amorphous SiO2 with 4.1 OH per nm², Si atom (in Cl4HOSi2; bonded to 3 Cl and Si) of the adsorbed product of the step O-Si(SiCl3)Cl2* + H2O → O-Si(SiCl3)Cl(OH)* + HCl (earlier: Si2Cl6 binds at O-H and loses Cl as HCl; SiCl3 = trichlorosilyl), coverage 0.69 per nm² | r2SCAN on r2SCAN+rVV10 geometries (remark: one small patch, and a learned potential made the glass; the surface is metastable, as it has a lower form; the product may have lower forms) | ground-state q_Bader(Si) 1.94 e | QTAIM charge of Si in the presence of the core hole, including the hole's charge 1.34 e | gain in QTAIM electron population of the adsorbate due to the core hole (exaggerates the charge transfer) 0.08